## La17CrSn6O36 in P1
r²SCAN results
calculated band gap: 1.54 eV

## bismuth indate in Pna21, #33
DD-RSH-CAM with spin-orbit coupling results
calculated band gap: 4.40 eV

## Al2SiTe in I-42d, #122
an optimally tuned hybrid with spin-orbit coupling results
calculated band gap: 1.55 eV

## Cd7Zn8SnTe12Se4 in P1, #1
HSEsol results
calculated band gap: 0.92 eV

## silicon monoselenide in Cmc21, #36
HSE results
calculated band gap: 0.91 eV

## rubidium cadmium chloride in Pnma, #62
HSE06+D3 results
calculated band gap: 5.15 eV

## TlAg23S8F8 in P1, start: HSE06
GW (G0W0 from HSE06) results
calculated band gap: 1.70 eV

## Tb3AuO6 in P-1
HSE results
remark: 4f levels left out
calculated band gap: 3.52 eV

## Ag2PbGeSe4 in I222, #23
HSE results
calculated band gap: 0.69 eV

## Na24Er7YBr48 in P-1, #2
HSE results
remark: 4f levels left out
calculated band gap: 5.59 eV

## Sb2TeSe2 in R-3m
HSE results
calculated band gap: 0.57 eV

## LuCuO2 in R-3m, #166
r²SCAN results
calculated band gap: 2.75 eV